Relaxed structures from a DFT study of W on Si's site at the 30° Shockley partial in Si (Fd-3m)

They can include metastable forms and reference structures, such as a clean host or a free molecule. Learned potentials proposed many of the starting structures, and made any amorphous part.

The defect in the perfect supercell (Si575W, charge -2), relaxed in r2SCAN:
576
Lattice="20.0042 -18.8602 0 20.0042 18.8602 0 0 0 15.3993" pbc="T T T"
Si 22.227 -15.715 0
Si 22.229 -13.357 0
Si 24.451 -12.571 0.001
Si 17.782 -10.215 -0.002
Si 24.454 -10.212 0.001
Si 20.005 -9.428 -0.001
Si 26.676 -9.427 0.004
Si 13.336 -7.071 0
Si 20.01 -7.069 0
Si 8.887 -6.286 0
Si 15.559 -6.283 0
Si 22.235 -6.285 -0.002
Si 8.891 -3.928 0
Si 15.561 -3.925 0
Si 4.445 -3.143 0.001
Si 11.114 -3.14 0.001
Si 17.785 -3.138 0
Si 4.447 -0.784 0
Si 11.115 -0.782 0.002
Si 17.783 -0.78 0.003
Si 6.67 0.004 0.001
Si 13.337 0.008 0.003
Si 20.006 0.006 0
Si 6.672 2.362 0.001
Si 13.335 2.366 0.005
Si 20.002 2.364 0.003
Si 15.561 3.146 0.009
Si 22.227 3.147 0
Si 8.896 3.15 0.006
Si 8.902 5.509 0.004
Si 15.556 5.5 0.013
Si 22.223 5.506 0.004
Si 17.774 6.302 0.008
Si 24.447 6.288 0
Si 24.445 8.647 0.003
Si 11.097 8.666 0.033
Si 17.775 8.661 0.005
Si 19.999 9.437 0.01
Si 26.669 9.43 0
Si 19.99 11.795 0.008
Si 26.668 11.788 0.002
Si 22.216 12.575 0.007
Si 22.226 14.933 0.001
Si 13.366 9.443 0.105
Si 18.891 -15.717 1.921
Si 18.893 -13.359 1.923
Si 25.568 -13.354 1.925
Si 14.446 -12.577 1.92
Si 21.115 -12.572 1.924
Si 14.447 -10.218 1.922
Si 21.118 -10.213 1.924
Si 27.79 -10.206 1.929
Si 10 -9.43 1.923
Si 16.669 -9.429 1.923
Si 23.341 -9.427 1.924
Si 30.006 -9.399 1.936
Si 9.999 -7.072 1.926
Si 16.672 -7.07 1.924
Si 23.355 -7.069 1.92
Si 30.017 -7.052 1.914
Si 12.223 -6.285 1.925
Si 18.896 -6.284 1.924
Si 25.586 -6.293 1.907
Si 32.256 -6.326 1.872
Si 32.233 -3.972 1.856
Si 5.557 -3.929 1.926
Si 12.227 -3.927 1.925
Si 18.898 -3.925 1.924
Si 25.59 -3.935 1.905
Si 27.823 -3.161 1.883
Si 34.449 -3.162 1.896
Si 7.779 -3.142 1.926
Si 14.449 -3.138 1.926
Si 21.122 -3.14 1.921
Si 1.111 -0.786 1.922
Si 7.781 -0.785 1.926
Si 14.448 -0.78 1.928
Si 21.119 -0.781 1.924
Si 27.801 -0.804 1.905
Si 34.451 -0.803 1.908
Si 30.04 -0.065 1.862
Si 3.333 0.001 1.924
Si 10.003 0.002 1.928
Si 16.672 0.005 1.931
Si 23.344 0.001 1.919
Si 36.671 -0.006 1.916
Si 30.02 2.311 1.894
Si 3.337 2.36 1.924
Si 10.003 2.358 1.93
Si 16.669 2.362 1.936
Si 23.339 2.359 1.923
Si 36.673 2.352 1.919
Si 5.559 3.148 1.926
Si 25.564 3.142 1.918
Si 32.23 3.134 1.912
Si 12.222 3.153 1.93
Si 18.891 3.153 1.93
Si 12.219 5.512 1.926
Si 18.885 5.512 1.932
Si 25.559 5.5 1.923
Si 32.228 5.493 1.918
Si 7.786 6.296 1.927
Si 14.451 6.259 1.948
Si 21.11 6.294 1.931
Si 27.783 6.284 1.919
Si 27.782 8.643 1.924
Si 21.111 8.652 1.933
Si 16.665 9.442 1.933
Si 23.334 9.432 1.931
Si 16.638 11.801 1.923
Si 23.331 11.79 1.931
Si 18.87 12.572 1.933
Si 25.555 12.573 1.928
Si 18.886 14.931 1.918
Si 21.11 15.716 1.924
Si 14.457 8.605 1.972
Si 20.005 -16.502 3.846
Si 22.227 -15.714 3.848
Si 15.559 -13.361 3.845
Si 22.23 -13.356 3.849
Si 17.781 -12.572 3.847
Si 24.453 -12.568 3.85
Si 11.113 -10.218 3.846
Si 17.782 -10.214 3.847
Si 13.335 -9.43 3.847
Si 20.005 -9.427 3.848
Si 13.337 -7.072 3.849
Si 20.011 -7.069 3.847
Si 26.684 -7.068 3.845
Si 15.56 -6.284 3.849
Si 22.236 -6.285 3.844
Si 28.91 -6.284 3.841
Si 22.24 -3.927 3.841
Si 28.904 -3.929 3.83
Si 35.556 -3.93 3.835
Si 31.131 -3.162 3.788
Si 24.468 -3.146 3.831
Si 4.446 -0.785 3.849
Si 24.46 -0.788 3.839
Si 31.122 -0.805 3.82
Si 37.784 -0.788 3.843
Si -0.002 0 3.846
Si 26.686 -0.007 3.829
Si 33.342 -0.009 3.832
Si 33.341 2.35 3.838
Si 26.677 2.351 3.839
Si 28.905 3.122 3.821
Si 35.562 3.141 3.843
Si 28.898 5.486 3.836
Si 31.117 6.284 3.842
Si 22.223 14.932 3.85
Si 17.775 15.714 3.843
Si 24.452 -10.21 3.851
Si 26.674 -9.426 3.852
Si 8.886 -6.286 3.852
Si 8.892 -3.928 3.85
Si 15.562 -3.925 3.85
Si 4.443 -3.143 3.85
Si 11.115 -3.141 3.851
Si 17.786 -3.139 3.851
Si 11.115 -0.783 3.853
Si 17.784 -0.781 3.855
Si 6.669 0.003 3.85
Si 13.337 0.008 3.854
Si 20.007 0.007 3.851
Si 6.67 2.361 3.851
Si 13.334 2.367 3.856
Si 20.002 2.366 3.855
Si 8.892 3.15 3.853
Si 15.561 3.144 3.867
Si 22.227 3.148 3.85
Si 8.892 5.508 3.854
Si 15.558 5.498 3.88
Si 22.221 5.506 3.855
Si 11.112 6.301 3.855
Si 17.776 6.298 3.861
Si 24.447 6.289 3.85
Si 24.447 8.647 3.854
Si 11.107 8.658 3.857
Si 17.771 8.658 3.862
Si 13.33 9.441 3.867
Si 19.997 9.436 3.86
Si 26.671 9.43 3.85
Si 13.319 11.796 3.857
Si 19.987 11.794 3.86
Si 26.666 11.788 3.854
Si 15.544 12.572 3.862
Si 22.214 12.574 3.857
Si 32.226 -3.932 5.733
Si 30.011 0 5.743
Si 18.893 -15.715 5.771
Si 18.895 -13.357 5.772
Si 25.564 -13.354 5.776
Si 14.447 -12.572 5.77
Si 21.117 -12.57 5.773
Si 14.448 -10.215 5.772
Si 21.116 -10.212 5.773
Si 27.784 -10.207 5.779
Si 10.002 -9.431 5.772
Si 16.671 -9.427 5.773
Si 23.337 -9.426 5.774
Si 30.007 -9.421 5.787
Si 10.001 -7.073 5.774
Si 16.674 -7.069 5.773
Si 23.345 -7.068 5.772
Si 30.008 -7.062 5.779
Si 12.225 -6.286 5.774
Si 18.898 -6.284 5.773
Si 25.57 -6.285 5.771
Si 32.234 -6.288 5.823
Si 5.558 -3.929 5.774
Si 12.228 -3.928 5.775
Si 18.901 -3.926 5.773
Si 25.569 -3.927 5.763
Si 7.78 -3.142 5.775
Si 14.45 -3.139 5.776
Si 21.126 -3.141 5.769
Si 27.791 -3.142 5.756
Si 34.45 -3.145 5.761
Si 1.111 -0.785 5.772
Si 7.781 -0.783 5.775
Si 14.449 -0.78 5.779
Si 21.122 -0.782 5.773
Si 27.788 -0.786 5.761
Si 34.45 -0.788 5.762
Si 3.334 0.002 5.774
Si 10.004 0.005 5.777
Si 16.673 0.006 5.784
Si 23.347 0 5.767
Si 36.673 -0.001 5.767
Si 3.336 2.36 5.774
Si 10.003 2.364 5.779
Si 16.669 2.364 5.792
Si 23.341 2.358 5.772
Si 30.007 2.355 5.756
Si 36.675 2.357 5.769
Si 5.558 3.148 5.776
Si 25.566 3.142 5.766
Si 32.23 3.142 5.762
Si 12.224 3.157 5.782
Si 18.89 3.155 5.783
Si 12.219 5.517 5.786
Si 18.883 5.516 5.79
Si 25.56 5.5 5.772
Si 32.229 5.499 5.767
Si 7.781 6.295 5.779
Si 14.44 6.307 5.797
Si 21.11 6.295 5.783
Si 27.786 6.278 5.764
Si 27.785 8.639 5.771
Si 14.434 8.669 5.799
Si 21.108 8.653 5.786
Si 16.66 9.444 5.791
Si 23.333 9.433 5.78
Si 16.645 11.8 5.801
Si 23.321 11.791 5.786
Si 18.874 12.576 5.79
Si 25.549 12.573 5.78
Si 18.886 14.934 5.773
Si 21.111 15.717 5.774
Si 31.118 -3.128 7.646
Si 20.006 -16.5 7.697
Si 22.228 -15.713 7.699
Si 15.56 -13.357 7.695
Si 22.23 -13.355 7.699
Si 17.782 -12.57 7.696
Si 24.452 -12.567 7.701
Si 11.114 -10.216 7.697
Si 17.783 -10.212 7.698
Si 24.451 -10.208 7.698
Si 13.336 -9.429 7.698
Si 20.005 -9.426 7.699
Si 26.673 -9.423 7.703
Si 13.338 -7.071 7.699
Si 20.01 -7.069 7.698
Si 26.68 -7.064 7.7
Si 8.889 -6.286 7.699
Si 15.561 -6.284 7.699
Si 22.234 -6.285 7.699
Si 28.904 -6.28 7.707
Si 8.893 -3.928 7.7
Si 15.563 -3.926 7.7
Si 22.235 -3.926 7.696
Si 28.898 -3.923 7.682
Si 35.555 -3.92 7.698
Si 4.446 -3.143 7.698
Si 11.116 -3.141 7.7
Si 17.788 -3.141 7.7
Si 24.46 -3.144 7.693
Si 4.447 -0.784 7.699
Si 11.116 -0.783 7.701
Si 17.786 -0.783 7.704
Si 24.456 -0.786 7.693
Si 31.116 -0.777 7.67
Si 37.785 -0.783 7.694
Si 0 0.002 7.696
Si 6.669 0.004 7.7
Si 13.338 0.009 7.703
Si 20.009 0.005 7.7
Si 26.68 0 7.689
Si 33.342 0.003 7.686
Si 6.671 2.362 7.701
Si 13.334 2.369 7.708
Si 20.004 2.365 7.705
Si 26.674 2.357 7.692
Si 33.341 2.359 7.689
Si 22.229 3.147 7.699
Si 28.898 3.141 7.686
Si 35.564 3.146 7.693
Si 8.893 3.152 7.704
Si 15.554 3.163 7.715
Si 8.892 5.511 7.705
Si 15.544 5.527 7.729
Si 22.224 5.505 7.705
Si 28.895 5.498 7.693
Si 11.111 6.307 7.714
Si 17.77 6.308 7.719
Si 24.449 6.287 7.699
Si 31.118 6.286 7.694
Si 24.447 8.646 7.703
Si 11.099 8.666 7.725
Si 17.768 8.67 7.723
Si 19.994 9.441 7.711
Si 26.672 9.426 7.698
Si 13.314 9.473 7.719
Si 19.962 11.799 7.732
Si 26.669 11.786 7.7
Si 15.534 12.583 7.736
Si 22.199 12.575 7.714
Si 22.227 14.933 7.698
Si 17.776 15.719 7.697
Si 13.304 11.831 7.82
Si 18.895 -15.712 9.621
Si 18.895 -13.355 9.622
Si 25.567 -13.351 9.626
Si 14.448 -12.572 9.621
Si 21.117 -12.569 9.623
Si 14.448 -10.215 9.623
Si 21.119 -10.211 9.623
Si 27.79 -10.2 9.625
Si 10.001 -9.43 9.623
Si 16.671 -9.428 9.623
Si 23.341 -9.425 9.624
Si 30.003 -9.389 9.647
Si 10.001 -7.072 9.624
Si 16.674 -7.069 9.624
Si 23.35 -7.067 9.624
Si 30.017 -7.034 9.64
Si 12.225 -6.285 9.624
Si 18.898 -6.285 9.624
Si 25.576 -6.288 9.633
Si 5.557 -3.929 9.624
Si 12.227 -3.927 9.625
Si 18.899 -3.927 9.624
Si 25.574 -3.929 9.617
Si 32.213 -3.899 9.569
Si 7.78 -3.142 9.624
Si 14.451 -3.138 9.625
Si 21.122 -3.141 9.622
Si 27.798 -3.145 9.617
Si 34.448 -3.135 9.621
Si 1.113 -0.784 9.622
Si 7.782 -0.784 9.625
Si 14.45 -0.78 9.627
Si 21.12 -0.782 9.624
Si 27.79 -0.789 9.612
Si 34.453 -0.781 9.612
Si 3.335 0.003 9.623
Si 10.005 0.005 9.625
Si 16.672 0.008 9.628
Si 23.345 0.001 9.621
Si 30.012 -0.003 9.606
Si 36.675 0.006 9.618
Si 3.337 2.361 9.623
Si 10.005 2.362 9.627
Si 16.668 2.368 9.635
Si 23.34 2.359 9.624
Si 30.008 2.354 9.611
Si 36.676 2.362 9.618
Si 5.559 3.15 9.625
Si 25.564 3.143 9.62
Si 32.23 3.144 9.616
Si 12.224 3.161 9.633
Si 18.891 3.154 9.63
Si 12.21 5.521 9.647
Si 18.883 5.514 9.639
Si 25.56 5.501 9.624
Si 32.229 5.501 9.619
Si 7.784 6.3 9.63
Si 21.11 6.294 9.63
Si 27.785 6.283 9.621
Si 27.783 8.642 9.624
Si 14.448 8.685 9.624
Si 21.107 8.653 9.635
Si 23.332 9.432 9.628
Si 23.329 11.79 9.63
Si 25.555 12.572 9.625
Si 18.897 14.936 9.621
Si 21.118 15.717 9.62
Si 14.429 6.316 9.663
Si 16.665 9.472 9.655
Si 16.566 11.83 9.716
Si 18.825 12.579 9.664
Si 32.227 -6.234 9.814
Si 20.011 -18.849 11.546
Si 20.011 -16.494 11.546
Si 22.231 -15.71 11.549
Si 15.561 -13.358 11.546
Si 22.232 -13.352 11.548
Si 17.783 -12.57 11.547
Si 24.453 -12.566 11.55
Si 11.113 -10.217 11.548
Si 17.784 -10.213 11.548
Si 24.456 -10.207 11.549
Si 13.336 -9.429 11.548
Si 20.007 -9.427 11.549
Si 26.678 -9.42 11.55
Si 13.337 -7.071 11.549
Si 20.011 -7.069 11.549
Si 8.888 -6.286 11.549
Si 15.56 -6.284 11.549
Si 22.235 -6.285 11.549
Si 8.892 -3.927 11.549
Si 15.562 -3.925 11.55
Si 22.236 -3.927 11.546
Si 28.925 -3.94 11.529
Si 35.603 -3.897 11.538
Si 4.444 -3.144 11.549
Si 11.115 -3.139 11.55
Si 17.786 -3.14 11.549
Si 24.462 -3.146 11.544
Si 31.148 -3.141 11.515
Si 4.445 -0.787 11.548
Si 24.457 -0.787 11.544
Si 31.123 -0.79 11.53
Si 37.796 -0.771 11.543
Si 6.667 0 11.549
Si 20.007 0.005 11.549
Si 26.682 -0.006 11.542
Si 33.343 0.002 11.538
Si 26.676 2.353 11.544
Si 33.343 2.357 11.54
Si 22.227 3.147 11.55
Si 28.901 3.134 11.543
Si 35.565 3.145 11.544
Si 28.896 5.493 11.546
Si 24.448 6.288 11.549
Si 31.117 6.285 11.546
Si 26.67 9.429 11.549
Si 22.225 14.932 11.549
Si 17.806 15.738 11.539
Si 26.704 -7.061 11.558
Si 28.936 -6.3 11.587
Si 11.116 -0.781 11.551
Si 17.784 -0.781 11.551
Si 13.338 0.009 11.552
Si 6.668 2.356 11.55
Si 13.336 2.367 11.555
Si 20.003 2.364 11.553
Si 8.889 3.143 11.55
Si 15.556 3.161 11.559
Si 8.889 5.496 11.553
Si 15.548 5.522 11.579
Si 22.223 5.506 11.553
Si 11.099 6.31 11.573
Si 17.771 6.306 11.563
Si 24.445 8.646 11.552
Si 11.091 8.665 11.555
Si 17.765 8.665 11.577
Si 13.337 9.387 11.551
Si 19.992 9.438 11.559
Si 19.986 11.797 11.562
Si 26.668 11.788 11.551
Si 22.214 12.575 11.553
Si 15.39 12.627 11.653
Si 33.006 -6.515 12.126
Si 32.364 -4.212 13.23
Si 30.145 -7.077 13.448
Si 34.456 -3.141 13.435
W 12.253 10.363 13.437
Si 18.895 -15.713 13.472
Si 18.896 -13.356 13.473
Si 25.55 -13.373 13.475
Si 14.447 -12.574 13.471
Si 21.118 -12.569 13.474
Si 27.75 -10.262 13.478
Si 14.448 -10.216 13.473
Si 21.12 -10.212 13.474
Si 10 -9.43 13.473
Si 16.671 -9.428 13.473
Si 23.343 -9.426 13.475
Si 29.908 -9.417 13.499
Si 10 -7.072 13.474
Si 16.673 -7.07 13.474
Si 23.351 -7.068 13.474
Si 12.224 -6.285 13.474
Si 18.897 -6.284 13.474
Si 25.577 -6.29 13.474
Si 5.556 -3.928 13.475
Si 12.226 -3.927 13.475
Si 18.898 -3.925 13.474
Si 25.581 -3.932 13.465
Si 27.811 -3.161 13.456
Si 7.779 -3.141 13.475
Si 14.449 -3.138 13.475
Si 21.123 -3.141 13.472
Si 1.111 -0.786 13.472
Si 7.781 -0.783 13.475
Si 14.448 -0.78 13.477
Si 21.119 -0.782 13.474
Si 27.796 -0.802 13.462
Si 34.456 -0.79 13.46
Si 3.332 -0.003 13.474
Si 10.004 0.006 13.476
Si 16.672 0.006 13.476
Si 23.344 0 13.47
Si 30.021 -0.022 13.46
Si 36.676 0 13.466
Si 30.012 2.34 13.468
Si 3.331 2.352 13.474
Si 10.005 2.364 13.477
Si 16.668 2.364 13.48
Si 23.34 2.359 13.473
Si 36.678 2.357 13.469
Si 5.55 3.135 13.475
Si 25.564 3.141 13.47
Si 32.23 3.138 13.467
Si 12.226 3.157 13.479
Si 18.891 3.153 13.478
Si 12.225 5.511 13.48
Si 18.887 5.512 13.483
Si 25.559 5.5 13.474
Si 32.229 5.497 13.47
Si 7.769 6.253 13.477
Si 14.438 6.311 13.505
Si 21.111 6.294 13.479
Si 27.784 6.283 13.471
Si 27.782 8.642 13.474
Si 14.457 8.667 13.504
Si 21.109 8.652 13.482
Si 23.333 9.433 13.478
Si 16.654 9.47 13.495
Si 16.643 11.824 13.482
Si 23.328 11.791 13.479
Si 18.872 12.579 13.484
Si 25.554 12.574 13.476
Si 18.894 14.936 13.472
Si 21.114 15.717 13.475
Si 31.218 -3.322 15.219
Si 28.955 -6.324 15.34
Si 31.155 -0.915 15.328
Si 13.288 11.785 15.282
Si 20.006 -16.502 15.397
Si 15.558 -13.365 15.395
Si 17.78 -12.574 15.397
Si 11.112 -10.217 15.397
Si 13.335 -9.429 15.397
Si 26.715 -7.072 15.385
Si 28.947 -3.971 15.359
Si 22.238 -3.927 15.396
Si 35.557 -3.941 15.367
Si 24.464 -3.146 15.389
Si 24.458 -0.788 15.393
Si 37.786 -0.789 15.392
Si -0.002 0.001 15.396
Si 26.684 -0.009 15.386
Si 33.339 -0.021 15.38
Si 33.337 2.34 15.389
Si 26.676 2.35 15.392
Si 28.901 3.133 15.389
Si 35.56 3.135 15.392
Si 28.896 5.493 15.395
Si 11.122 6.312 15.392
Si 31.117 6.285 15.395
Si 15.503 12.559 15.396
Si 17.772 15.715 15.392
